First-principles data

body-centered tetragonal zinc monoxide
functional: MACE-MPA-0 (machine-learned potential)
energy relative to the wurtzite structure: 29.44 meV/atom

rocksalt gallium mononitride
functional: PET-OMat-S (machine-learned potential)
energy relative to the wurtzite structure: 474.1 meV/atom